Computed values

| Crystal | Space group | measured | Theory | Result |
|---|---|---|---|---|
| CaMnO3 | Pnma | - | r2SCAN+U | calculated density 4.61 g/cm3; ΔE vs. competing phases 12 meV per atom |
| Ag₂ZnSiSe₄ | Pc | - | r2SCAN meta-GGA | calculated density 5.36 g/cm3; ΔE vs. competing phases 6 meV per atom; atomization energy per atom 3.22 eV/atom |
| stannite Cu₂ZnSiTe₄ | I4̄2m | density = 5.77 g/cm³ (stannite, 300 K, X-ray) | r2SCAN meta-GGA | calculated density 5.71 g/cm3; ΔE vs. competing phases 12 meV per atom; atomization energy per atom 3.10 eV/atom |
| α-beryllium hydride | - | BeH2 (amorphous): density = 0.65 g/cm³ (298 K) | r2SCAN meta-GGA | calculated density 0.78 g/cm3; ΔE vs. competing phases -90 meV per atom; atomization energy per atom 2.91 eV/atom |
| rutile tin dioxide | P4₂/mnm | density = 7 g/cm³ (288 to 298 K), cohesive energy = 4.76 eV per atom (heats of formation) | r2SCAN meta-GGA | calculated density 6.90 g/cm3; ΔE vs. competing phases -514 meV per atom; atomization energy per atom 4.85 eV/atom |
| LuGaO₃ | P6₃cm | LuGaO3 (phase not stated): density = 8.8 g/cm³ | r2SCAN meta-GGA | calculated density 8.23 g/cm3; ΔE vs. competing phases 12 meV per atom; atomization energy per atom 6.13 eV/atom |
| ThSiTe | I4/mmm | ThSiTe (tetragonal, P4/nmm): density = 7.97 g/cm³ (powder, directly measured) | r2SCAN meta-GGA | calculated density 7.98 g/cm3; ΔE vs. competing phases 32 meV per atom; atomization energy per atom 5.30 eV/atom; Fermi-level density of states 0.20 per eV per atom |
| Li₄Mn₃O₈ | R3̄m | - | r2SCAN+U | calculated density 3.85 g/cm3; ΔE vs. competing phases 45 meV per atom |
| VSb₃O₇ | P1̄ | - | GGA-PBEsol | calculated density 5.17 g/cm3; ΔE vs. competing phases -11 meV per atom |
| CaBiTaO₅ | Pbca | - | r2SCAN meta-GGA | calculated density 7.38 g/cm3; ΔE vs. competing phases 30 meV per atom; atomization energy per atom 5.99 eV/atom |
| cubic BaMoO₃ | - | density = 7.08 g/cm³ (cubic perovskite, theoretical density) | r2SCAN meta-GGA | calculated density 7.01 g/cm3; ΔE vs. competing phases -24 meV per atom; atomization energy per atom 5.88 eV/atom; Fermi-level density of states 0.31 per eV per atom |
| CuZn7 | Fm-3m | - | r2SCAN meta-GGA | calculated density 7.93 g/cm3; ΔE vs. competing phases 55 meV per atom; atomization energy per atom 1.77 eV/atom; Fermi-level density of states 0.30 per eV per atom |
| Ti₃ZnC₂ | P6₃/mmc | - | r2SCAN meta-GGA | calculated density 5.14 g/cm3; ΔE vs. competing phases 31 meV per atom; atomization energy per atom 5.90 eV/atom; Fermi-level density of states 0.33 per eV per atom |
| ScZr₆N₈ | Fm3̄m | - | r2SCAN meta-GGA | calculated density 6.25 g/cm3; ΔE vs. competing phases 28 meV per atom; atomization energy per atom 6.99 eV/atom; Fermi-level density of states 0.16 per eV per atom |
| BaCa₂MgSi₂O₈ | P3̄ | - | r2SCAN+rVV10 | calculated density 4.13 g/cm3; ΔE vs. competing phases -18 meV per atom; atomization energy per atom 6.25 eV/atom |
| ZrTi₃Ge₂ | I4mm | - | r2SCAN meta-GGA | calculated density 6.06 g/cm3; ΔE vs. competing phases 34 meV per atom; atomization energy per atom 5.30 eV/atom; Fermi-level density of states 0.55 per eV per atom |